{"formula": "TiMnPtTl", "sg": "F-43m, #216", "xc": "PBEsol", "remark": "doubtful", "net spin moment [μB per atom]": 0.62}